1. beta1-Ni3Si, cadmium on the silicon site, 1 in 8: HSE DOS near EF (about ±0.4 eV) 0.537 states/eV per atom
2. monoclinic MoTa7 (#10): HSE12s DOS near EF (about ±0.4 eV) 0.978 states/eV per atom
3. trigonal CCrN3W3 (#156), neutral interstitial hydrogen atom, 32-atom cell: vdW-DF3-opt1 DOS near EF (about ±0.4 eV) 0.536 states/eV per atom
4. trigonal Al8C15PTi24 (#156): HSE DOS near EF (about ±0.4 eV) 0.233 states/eV per atom